Simulation summary

An In atom (bonded to 4 O and 1 H; to 5 O without the defect; 1.96 Å from the defect) at interstitial H (charge -1; as H on metal; nearest metals Zn at 1.6 Å, In at 2.0 Å, Zn at 2.5 Å, Zn at 2.5 Å and Ga at 3.0 Å) in amorphous InGaZnO4 (a-InGaZnO4) was studied in LAK on r²SCAN geometries (remark: such values missed their lab check, which had only other elements; a learned potential made the glass; usually not the lowest form at this charge), where its quadrupole coupling C_Q of ¹¹⁵In equals 259 MHz.